InGaZnO<sub>4</sub> (P2/m), substitutional W impurity at the In site complexed with a Ga-site vacancy (W<sub>In</sub>–V<sub>Ga</sub>), Ga and Zn ordered in rows, charge +1, spin 1/2, on the In site with 6 O at a mean 2.19 Å, about C1 symmetry, nucleus: Zn with 4 O at 1.95 to 2.00 Å, 1.96 Å from the atom with the most spin by DD-PBE0 on HSE06 geometries (remark: not fully relaxed) → quadrupole coupling eQVzz/h of ⁶⁷Zn -8.37 MHz, net spin on the atom (in its Voronoi cell) 0.009 electrons
B4 ZnO, oxygen–zinc divacancy (V<sub>O</sub>–V<sub>Zn</sub>), charge +1, spin 1/2, about C1 symmetry, nucleus: Zn with 4 O at 1.93 to 1.99 Å, 1.99 Å from the atom with the most spin by PBEsol on HSE06 geometries → quadrupole coupling eQVzz/h of ⁶⁷Zn 9.58 MHz, net spin on the atom (in its Voronoi cell) 0.014 electrons